At the SOGGA level, Bi₂Sc₃Te (C2/c) shows an average DOS within approximately ±0.4 eV of the Fermi level of 0.503 states/eV per atom. According to HSE06 hybrid DFT, V3P (Pm-3n) has an average DOS within approximately ±0.4 eV of the Fermi level of 0.416 states/eV per atom. At the HSE06 hybrid DFT level, Si on the Al site (SiAl) (site 1 of 3) in Al₃Ag₄ (I4mm) (1 in 15) (remark: doubtful) shows an average DOS within approximately ±0.4 eV of the Fermi level of 0.285 states/eV per atom. According to GAM, Sr2Si3 (Cmcm) has an average DOS within approximately ±0.4 eV of the Fermi level of 0.489 states/eV per atom. At the DFT (PBEsol) level, In₆CN₂ (P1̄) shows an average DOS within approximately ±0.4 eV of the Fermi level of 0.230 states/eV per atom. At the HSEsol level, Au substituting for Pt (9-fold site) in HfPtAl (P-62c) (1 in 12) shows an average DOS within approximately ±0.4 eV of the Fermi level of 0.268 states/eV per atom. According to DFT (PBEsol), neutral antisite Ca on the La sublattice (CaLa) (site 1 of 2) in La₃CaTe₄ (Cmmm) (32-atom cell) has an average DOS within approximately ±0.4 eV of the Fermi level of 0.548 states/eV per atom. At the DFT-LDA level, Na on the Zr site (NaZr) in L12 Rh₃Zr (1 in 8) shows an average DOS within approximately ±0.4 eV of the Fermi level of 0.969 states/eV per atom. According to r2SCAN meta-GGA, SnNi₃Se₄ (Amm2) has an average DOS within approximately ±0.4 eV of the Fermi level of 0.858 states/eV per atom. At the HSE06 hybrid DFT level, Ca substituting for Mg (13-fold site) in Mg5Pd2Cu (Pbam) (1 in 20) shows an average DOS within approximately ±0.4 eV of the Fermi level of 0.294 states/eV per atom. At the TM level, MoW3Pt8 (C2/m) shows an average DOS within approximately ±0.4 eV of the Fermi level of 0.538 states/eV per atom. According to HSE06 hybrid DFT, Ag substituting for Ir (next to 6 Ir and 6 Ta) in Ta4Ir5 (I4/mmm) (1 in 15) has an average DOS within approximately ±0.4 eV of the Fermi level of 0.512 states/eV per atom. According to r²SCAN+rVV10, Nb on the vanadium site (Nb_V) (site 3 of 3) in Al₂WV₃C₂ (P3m1) (1 in 12) has an average DOS within approximately ±0.4 eV of the Fermi level of 0.540 states/eV per atom. At the MGGAC level, AgPdO₃ (Cmmm) (remark: doubtful: the average over energy may be far from the value at the Fermi level itself, and can even change the other way) shows an average DOS within approximately ±0.4 eV of the Fermi level of 0.383 states/eV per atom. At the r²SCAN+D3(BJ) level, Sn₂NbSe₂S₄ (C2/m) shows an average DOS within approximately ±0.4 eV of the Fermi level of 0.286 states/eV per atom and a ΔH_mix relative to NbSn₂S₆ (C2/m) and NbSn₂Se₆ (C2/m) of 10.22 meV/atom. According to r2SCAN meta-GGA, a neutral S vacancy (VS) in Ni₃SnS₂Se₂ (C2) (32-atom cell) has an average DOS within approximately ±0.4 eV of the Fermi level of 0.794 states/eV per atom. According to r²SCAN+SOC, Nb substituting for W in WPt3 (P63/mmc) (1 in 6) has an average DOS within approximately ±0.4 eV of the Fermi level of 0.540 states/eV per atom. At the r2SCAN meta-GGA level, a neutral Zn vacancy (VZn) (next to 12 Zn) in Zn₇Rh (Fm3̄m) (32-atom cell) shows an average DOS within approximately ±0.4 eV of the Fermi level of 0.344 states/eV per atom. At the HISS level, a neutral N interstitial in Mg14GaSn (P-6m2) (32-atom cell) shows an average DOS within approximately ±0.4 eV of the Fermi level of 0.334 states/eV per atom. According to r2SCAN meta-GGA, Zn₃Fe₃NbZr₅ (Cmm2) has an average DOS within approximately ±0.4 eV of the Fermi level of 0.692 states/eV per atom, a spin polarization P close to the Fermi level of 9.64 % and a maximum local spin moment of 1.840 Bohr magnetons. According to LDA+SOC, neutral antisite Ga on the S sublattice (GaS) in GaHfS (P4/nmm) (24-atom cell) has an average DOS within approximately ±0.4 eV of the Fermi level of 0.307 states/eV per atom. At the r2SCAN meta-GGA level, a neutral Ru vacancy in Mn2RuZnN (P4/mmm) (40-atom cell) shows an average DOS within approximately ±0.4 eV of the Fermi level of 0.489 states/eV per atom, a net μ_spin per cell of 0.000 Bohr magnetons and a maximum local spin moment of 3.227 Bohr magnetons. According to r2SCAN meta-GGA, GaRh₄Ir₂Mo (P4/mmm) has an average DOS within approximately ±0.4 eV of the Fermi level of 0.640 states/eV per atom, a modulus of rigidity (Hill average) of 144.7 GPa, an E_Hill of 371.4 GPa, a C11 of 517.4 GPa, a C12 of 127.8 GPa and a C13 of 207.2 GPa. According to HSE06 hybrid DFT, neutral antisite Al on the Mn sublattice (AlMn) in Al₈Mn₄Ca (I4/mmm) (26-atom cell) (remark: not the ground state; doubtful) has an average DOS within approximately ±0.4 eV of the Fermi level of 0.331 states/eV per atom. According to HSE06 hybrid DFT, neutral antisite Co on the Rh sublattice (CoRh) (next to 6 La and 1 Pt) in PtCoRh₂La₆ (R3) (30-atom cell) has an average DOS within approximately ±0.4 eV of the Fermi level of 0.586 states/eV per atom. According to HISS, Nb on the Hf site (NbHf) in Co₄Hf₂ScSi₄ (C2/m) (1 in 6) has an average DOS within approximately ±0.4 eV of the Fermi level of 0.325 states/eV per atom. According to HSE06 hybrid DFT, Cd on the In site (CdIn) in In₄Ag₂Sc (P4/mmm) (1 in 16) has an average DOS within approximately ±0.4 eV of the Fermi level of 0.320 states/eV per atom. According to HSE06 hybrid DFT, TiCo2NiSi5 (P3m1) has an average DOS within approximately ±0.4 eV of the Fermi level of 0.278 states/eV per atom. According to DFT (PBEsol), WNb₂HfN₄ (P6̄m2) has an average DOS within approximately ±0.4 eV of the Fermi level of 0.346 states/eV per atom. At the rVV10 level, a neutral Se vacancy (VSe) in PtZrSe₂Te₂ (P3̄m1) (24-atom cell) shows an average DOS within approximately ±0.4 eV of the Fermi level of 0.469 states/eV per atom. According to DFT-LDA, Ru on the Co site (RuCo) in CoIr₃ (Pmmm) (25% Ru) has an average DOS within approximately ±0.4 eV of the Fermi level of 1.110 states/eV per atom, a spin polarization P close to the Fermi level of -2.49 %, a net μ_spin per cell of 1.742 Bohr magnetons and a maximum local spin moment of 0.902 Bohr magnetons. According to r2SCAN meta-GGA, a neutral Ni vacancy (next to 8 Co, 2 Cu and 2 Ni) in Co6Ni3Cu (Amm2) (30-atom cell) has an average DOS within approximately ±0.4 eV of the Fermi level of 0.776 states/eV per atom, a spin polarization P close to the Fermi level of -64.76 %, a net μ_spin per cell of 39.4 Bohr magnetons and a maximum local spin moment of 2.033 Bohr magnetons.